{"formula": "MnMoP₂", "sg": "P6₃/mmc", "case": "nonmagnetic calculation", "xc": "r2SCAN", "G [GPa]": 101, "modulus of elasticity [GPa]": 262}